DFT results

[HISS] near-interface oxygen vacancy in a-ZrO₂/a-SiO₂, at a depth of 0.3 Å in amorphous SiO₂ from interface 2, with 1 Si and 2 Zr nearest neighbors (remark: one site in one model; shallow levels aren't counted; includes a wider rearrangement of the stack): most stable defect charge state with the Fermi energy at the amorphous ZrO₂ valence-band edge = 2 e, stable charge state with the Fermi level at the conduction band minimum of a-ZrO₂ = 0.00 e